Calculated properties

the gas-phase dissociative electron attachment e⁻ + InMe2(NiPr2) → InMe2 + NiPr2⁻
functional: B2GP-PLYP-D3(BJ)//ωB97X-D3(BJ)
remark: not checked against measurements
minimum energy thermochemically required for the reaction at 0 K: 1.99 eV

gas-phase dissociative electron attachment e⁻ + EtCOMe → CH3CH2CO + CH3⁻, parent molecule: 2-butanone
functional: r²SCAN-D4//ωB97X-D3(BJ)
remark: not checked against measurements
minimum energy thermochemically required for the reaction at 0 K: 3.43 eV

S(O)H + O⁻ channel of DEA to gaseous HSO2
functional: CCSD(T)//ωB97X-D3(BJ)
remark: not checked against measurements
minimum energy thermochemically required for the reaction at 0 K: 2.35 eV

gas-phase dissociative ionization e⁻ + SiF(NHMe) → SiF + NHMe⁺ (rearranged) + 2 e⁻
functional: CCSD(T)//ωB97X-D3(BJ)
remark: not checked against measurements
minimum energy thermochemically required for the reaction at 0 K: 10.38 eV

electron-impact cracking of AsOCl3 gas to AsCl3⁺ + O + 2e⁻
functional: PBE0-D3(BJ)//ωB97X-D3(BJ)
remark: not checked against measurements
minimum energy thermochemically required for the reaction at 0 K: 13.13 eV

gas-phase ion-pair formation e⁻ + ZrCpMe3 → ZrMe3⁺ + Cp⁻ + e⁻
functional: ωB97M-V//ωB97X-D3(BJ)
remark: not checked against measurements
minimum energy thermochemically required for the reaction at 0 K: 8.99 eV

the gas-phase dissociative ionization e⁻ + NiCl2(NCMe) → NiCl2 + MeCN⁺ + 2 e⁻, NCMe: acetonitrile
functional: PBE0-D3(BJ)//ωB97X-D3(BJ)
remark: not checked against measurements
minimum energy thermochemically required for the reaction at 0 K: 12.72 eV

gas-phase dissociative ionization e⁻ + Zr(vinyl)(OMe)3 → Zr(vinyl)(OMe)2⁺ + OCH3 + 2 e⁻
functional: r²SCAN-D4//ωB97X-D3(BJ)
remark: not checked against measurements
minimum energy thermochemically required for the reaction at 0 K: 10.41 eV

the gas-phase dissociative ionization e⁻ + Si(allyl)Cl3 → Si(allyl)Cl2⁺ + Cl + 2 e⁻
functional: ωB97M-V//ωB97X-D3(BJ)
remark: not checked against measurements
minimum energy thermochemically required for the reaction at 0 K: 11.72 eV

non-resonant production of the Bi⁺/Br⁻ ion pair by electron impact on gaseous BiBr
functional: ωB97M-V//ωB97X-D3(BJ)
remark: not checked against measurements; an atom's spin-orbit lowering may be too small
minimum energy thermochemically required for the reaction at 0 K: 6.59 eV

gas-phase dissociative ionization e⁻ + AlMe2(dmp) → AlMe(dmp) + CH3⁺ + 2 e⁻, dmp: 3-dimethylaminopropyl
functional: B2GP-PLYP-D3(BJ)//ωB97X-D3(BJ)
remark: not checked against measurements
minimum energy thermochemically required for the reaction at 0 K: 13.37 eV

H-loss channel forming AlH(OSiH3)⁻ in DEA to gaseous AlH2(OSiH3)
functional: ωB97M-V//ωB97X-D3(BJ)
remark: not checked against measurements
minimum energy thermochemically required for the reaction at 0 K: 2.24 eV